SnV2Nb in P4/mmm was studied in DFT-r2SCAN, where its 4d orbital population per Nb atom (occupied states) equals 4.4, its occupied Nb 4d band center relative to the Fermi level equals -2.27 eV, its 3d orbital population per V atom (occupied states) equals 3.9, its occupied V 3d band center relative to the Fermi level equals -1.85 eV, its 5s orbital population per Sn atom (occupied states) equals 1.4 and its occupied Sn 5s band center relative to the Fermi level equals -8.33 eV. Within DFT-r2SCAN, AlIn8Ca2 in P4/mmm is found to have a resistivity × MFP, worst axis of 14.0 ×10⁻¹⁶ Ω m². Within DFT-r2SCAN, BiGdO4 in P21/c is found to have an avg. Bader charge (Gd) of 2.22 e, an avg. Bader charge (Bi) of 2.62 e and an avg. Bader charge (O) of -1.21 e. Ca2In3Sn in Pmm2 was studied in DFT-r2SCAN, where its formation energy from the elements equals -0.47 eV per atom. Cs2Na2ThSe4 in C2/m was studied in r2SCAN+rVV10, where its minimum Na–Se interatomic distance equals 2.76 Å, its minimum Th–Se interatomic distance equals 2.92 Å and its minimum Cs–Se interatomic distance equals 3.61 Å. Within r2SCAN+rVV10, MnK2P2S6 in P21/c is found to have an avg. Bader charge (K) of 0.85 e, an avg. Bader charge (Mn) of 1.28 e, an avg. Bader charge (P) of 1.37 e and an avg. Bader charge (S) of -0.95 e. ordered LiSr0.5Ca0.5Br3 in R3 was studied in DFT-r2SCAN, where its r2SCAN band gap without spin-orbit coupling equals 5.43 eV. Ag4YLa3 in P4/mmm was studied in DFT-r2SCAN, where its width of the hyperbolic region equals 0.00 eV and its average interband ε₂ between 800 and 2500 nm equals 26. Within DFT-r2SCAN, Zn3CsF9 in P6/mmm is found to have a wavelength of the dip in R(λ) of 680 nm and a dip reflectivity R_dip of 27 %. Within r2SCAN+rVV10, C18H32Cl2CoN12O4 in P-1 is found to have a rate of change of the band gap with pressure of -12.7 meV/GPa, a calculated derivative of the band gap with respect to ln V of 0.16 eV, a calculated aV (lowest direct gap) of 0.16 eV and an incompressibility K of 12.8 GPa. PdNi8Mo2 in C2/m was studied in DFT-r2SCAN, where its calculated bandgap energy equals 0.00 eV. Within r2SCAN+rVV10, C12H10Br2N2Zn in P-1 is found to have a mean N Bader volume of 13.7 Å3, a mean H Bader volume of 6.4 Å3, a mean Zn Bader volume of 12.7 Å3, a mean C Bader volume of 10.5 Å3 and a mean Br Bader volume of 40.2 Å3. VCaSrF6 in P-31c was studied in r2SCAN+U, where its total magnetic moment per atom equals 0.33 μ_B/atom. Within DFT-r2SCAN, Y6C3SeS2 in C2/m is found to have an occupied S 3p band center relative to the valence band maximum of -3.58 eV. MnKBr5 in P-1 was studied in r2SCAN+U+rVV10 shifted to the HSE06 gap, where its n at 589 nm along the indicatrix axis 16° from the crystallographic c axis equals 2.34, its principal refractive index at 589 nm (54° from a) equals 2.69 and its index of refraction at 589 nm along a principal axis tilted 26° from b equals 2.90. AgAc3SiS7 in P63 was studied in DFT-r2SCAN, where its E_above_hull equals 0.0 meV/atom, its cohesive energy per atom equals 5.13 eV per atom, its density equals 5.77 g/cm3 and its formation enthalpy with spin-orbit coupling equals -1.896 eV per atom.